Calculations on acid hydrolysis of the Si–O bond in SiF3-OAl(OH)2(H2O) (aluminum silicate cluster model) with H3O⁺ in aqueous solution (associative attack at 1 molar etchant, with 3 more water molecules included explicitly) with PBE0-D3(BJ)/SMD//B3LYP-D4 (remark: this method missed its lab check; includes the metal's uptake of water; the metal may hold too few waters; forms with a further bridge, which can be much lower, were left out) yield a Gibbs free energy change from the separated reactants to the product complex at 25 °C of 4.9 kJ mol⁻¹. Calculations on the aqueous cleavage of the Si-Si bond of SiF-Si across the dimer of a nine-atom cage cut from Si(100) and capped with H (a cluster model of silicon) by water (3 further explicit waters, in pure water, associative path) with LC-ωPBE-D3(BJ)/SMD//B3LYP-D4 (remark: this method missed its lab check) yield a Gibbs free energy change from the separated reactants to the product complex at 25 °C of -70.5 kJ mol⁻¹. Calculations on the aqueous cleavage of the Sn-O bond of Sn(OH)3-OGa(OH)2(H2O) (a cluster model of an oxide of In, Ga, Zn or Sn, such as IGZO or ITO) by H2O2 (keeping its O-O bond) (microsolvated by 3 extra waters, 1 mol/L etchant, metal binds the entering ligand first) with PBE0-D3(BJ)/SMD//B3LYP-D4 (remark: this method missed its lab check; includes the metal's uptake of water; the metal may hold too few waters; forms with a further bridge, which can be much lower, were left out) yield a Gibbs free energy change from the separated reactants to the product complex at 25 °C of -29.5 kJ mol⁻¹. With ωB97M-V/SMD//B3LYP-D4, we obtain for acid hydrolysis of the Si–O bond in the low-k organosilicate cluster model Si(CH3)3-OH by aqueous H3O⁺ (adduct-free direct pathway, 1 M etchant, 3 added explicit waters) (remark: this method missed its lab check; a structure keeps a stray imaginary mode; probably too high, as the hydronium must stay beside the bond) a Gibbs free energy change from the separated reactants to the product complex at 25 °C of 27.3 kJ mol⁻¹. With PBE0-D3(BJ)/SMD//B3LYP-D4, we obtain for the NH3-promoted aqueous hydrolysis of the Si-Si bond of SiH2(OH)-SiH3 (Si cluster model) (associative attack at 1 molar etchant, with 3 more water molecules included explicitly) (remark: this method missed its lab check) a Gibbs free energy change from the separated reactants to the product complex at 25 °C of -72.4 kJ mol⁻¹. Calculations on HF cleavage of Si-C in SiF3-CH2NH2(aq), a cluster model of a low-κ film as made or after plasma (associative attack at 1 molar etchant, with 3 more water molecules included explicitly) with LC-ωPBE-D3(BJ)/SMD//B3LYP-D4 (remark: this method missed its lab check) yield a Gibbs free energy change from the separated reactants to the product complex at 25 °C of -172.9 kJ mol⁻¹. Calculations on aqueous-phase B–N bond cleavage of B(NH2)(OH)–NHB(NH2)2 by molecular HF (cluster model of boron nitride) (associative attack at 1 molar etchant, with 3 more water molecules included explicitly) with ωB97M-V/SMD//B3LYP-D4 (remark: this method missed its lab check) yield a Gibbs free energy change from the separated reactants to the product complex at 25 °C of -54.7 kJ mol⁻¹. With ωB97M-V/SMD//B3LYP-D4, we obtain for F⁻-induced Si–Ge bond scission in the SiGe model cluster Si(OH)2F-GeH3 in water (associative attack at 1 molar etchant, with 3 more water molecules included explicitly) (remark: this method missed its lab check) a Gibbs free energy change from the separated reactants to the product complex at 25 °C of -97.0 kJ mol⁻¹. Calculations on the cleavage of the Zr–O bond by HF in water for the Zr(OH)3-OZr(OH)3 cluster model of ZrO2 (no added explicit water, 1 mol L⁻¹ etchant, pathway initiated by coordination of the incoming group at the metal) with ωB97M-V/C-PCM//B3LYP-D4 (remark: this method missed its lab check; includes the metal's uptake of water; the metal may hold too few waters; forms with a further bridge, which can be much lower, were left out) yield a Gibbs free energy change from the separated reactants to the product complex at 25 °C of -5.6 kJ mol⁻¹. Calculations on Ta-O bond breaking by HF2⁻(aq) in Ta2O5 modeled as a TaO(OH)2-OTaO(OH)2 cluster (1 additional explicit water molecule(s), 1 M etchant, pathway starting with coordination of the new group to the metal) with PBE0-D3(BJ)/SMD//B3LYP-D4 (remark: this method missed its lab check; includes the metal's uptake of water; the metal may hold too few waters; with so few waters the separated reactants lie too high, so the etchant seems too reactive; forms with a further bridge, which can be much lower, were left out) yield a Gibbs free energy change from the separated reactants to the product complex at 25 °C of -64.8 kJ mol⁻¹. With PBE0-D3(BJ)/SMD//B3LYP-D4, we obtain for the aqueous cleavage of the Ge-O bond of Ge(GeH3)(OH)2-OGeH3 (a cluster model of germanium's native oxide) by HF with H3O⁺ (3 further explicit waters, etchant at 1 mol/L, its parts already together, associative path) (remark: this method missed its lab check) a Gibbs free energy change from the separated reactants to the product complex at 25 °C of -3.2 kJ mol⁻¹. Calculations on Si nitride Si-N scission by H3PO4 (SiF3-N(SiH3)2 cluster, aqueous phase) (1 further explicit water, etchant at 1 mol/L, associative path) with r2SCAN-D4/SMD//B3LYP-D4 (remark: this method missed its lab check) yield a Gibbs free energy change from the separated reactants to the product complex at 25 °C of -22.0 kJ mol⁻¹.